First-principles data

When a 2D slab of SSeTi is calculated with GFN1-xTB (tight binding) (remark: doubtful: so small a gap may close between the k-points), the calculated band gap is 0.1 eV.
When rutile (O2Ti) ((100) biaxial strain, ε = -1.5%) is calculated with PBE0, the calculated band gap is 4.2 eV. Experimentally, unstrained O2Ti (rutile, P42/mnm) has a band gap of 3.0 eV (direct).
When Pb5S2Se3 (C2/m) is calculated with DFT (LDA) (remark: doubtful: the gap is so narrow that the bands may be crossed or inverted), the calculated band gap is 0.1 eV.
We ran SCAN on K2NbO6Sb (P4/mmm, tetragonal) and found that its calculated band gap is 1.0 eV.
We ran DFT-PBEsol on Hf2O8VZr (Cmmm, orthorhombic) (-3.6% biaxial strain parallel to (001), zero out-of-plane strain) and found that its calculated band gap is 0.0 eV.
When PdSi2Ti (Pmn21, orthorhombic) (-1% strain applied along the [001] axis) is calculated with DFT-PBEsol, the calculated band gap is 0.0 eV.
We ran rev-vdW-DF2 on WMoP2Cl2 (P-6m2) and found that its calculated band gap is 0.0 eV.
We ran GW (G0W0@PBE) on ordered WS1.5Te0.5 (P3m1, trigonal) and found that its calculated band gap is 1.0 eV.
We ran DFT-PBEsol on AlNi2 (P-3m1, trigonal) (+4.5% strain applied along the [11-20] axis) and found that its calculated band gap is 0.0 eV.
We ran GW (G0W0@PBE) on WZ AlAs and found that its calculated band gap is 2.4 eV. As measured, AlAs (zinc blende, F-43m) has a band gap of 2.15 eV (300 K, indirect).
When BaO6PbTi2 (Pmm2, orthorhombic) ((010) biaxial strain, ε = +0.8%) is calculated with hybrid DFT (HSE06), the calculated band gap is 3.3 eV.
When Al2TaNbO8 (Pnc2) (+1.5% biaxial strain in the (100) plane, other dimensions held) is calculated with HSE06@PBE, the calculated band gap is 4.9 eV.